First-principles data

O at an interstitial site near the interface between the WS<sub>2</sub> monolayer and its amorphous HfO<sub>2</sub> overlayer, 0.1 Å into the monolayer WS2 from interface 1, bonded to 1 S at charge 0, bonded to 1 H + 1 Hf at charge -2 by HSE06+D3(BJ) (remark: one site in one model; a metastable level; the defect moves or rebonds away from this site; its depth differs with its charge; this method missed its lab check) -> ε(-1/-2) − E<sub>VBM</sub> (monolayer WS<sub>2</sub>) 0.09 eV, (-1/-2) transition level below the conduction band minimum of monolayer WS<sub>2</sub> 1.97 eV, E<sub>t</sub> − E<sub>v</sub> (-1/-2), a-HfO<sub>2</sub> 1.35 eV, trap depth below the conduction band of amorphous HfO<sub>2</sub>, -1/-2 transition 4.20 eV